Computed values

crystal & space group & functional & result \\
\hline
Zr$_2$CN & R$\bar{3}$m & DFT-PBEsol & calculated E$_g$ 0.00 eV \\
AgMo$_3$ & P4/mmm & revPBE & electronic DOS in a window of about ±0.2 eV centered on the Fermi energy 0.927 states/eV per atom; average v$_F$ 3.540 10⁵ m/s \\